First-principles data

SrInGaO<sub>4</sub> (space group Imma, orthorhombic); r²SCANh; calculated band gap: 3.21 eV
AgTlGeF<sub>6</sub> (space group P312, trigonal); mBJ; calculated largest E<sub>g</sub> near the Fermi energy: 5.072 eV; calculated gap between the highest occupied and lowest unoccupied levels: 5.072 eV
Sc4PdCu2Ga (space group R-3m), (10-10) surface, 6.6 Å film; GAM; DOS near E<sub>F</sub> (about ±0.2 eV): 0.932 states/eV per atom
NbWS<sub>3</sub>Se, point defect Sb<sub>Se</sub> in a sheet, on 1 of 6 sublattice sites; r²SCAN-L; DOS near E<sub>F</sub> (about ±0.4 eV): 0.444 states/eV per atom
Sc<sub>2</sub>Mn<sub>2</sub>CoAl (space group C2/m, monoclinic); DFT-PBEsol; net spin moment: 0.29 μ_B/atom
CdI2-type tin(IV) selenide, point defect Li<sub>Sn</sub>, on 1 of 9 sublattice sites; DFT (LDA) (remark: doubtful: it includes the strain energy of another functional's geometry); substitution energy: 0.78 eV
ScZr<sub>3</sub>In<sub>3</sub> (space group P6<sub>3</sub>/m, hexagonal); DFT-PBEsol; cell volume per atom: 22.0 A^3/atom
CuC4N2H4Cl2 (space group C2/m), sheet, 3 layers; r²SCAN+D3(BJ) (remark: doubtful); CBM effective mass: 7.95 mₑ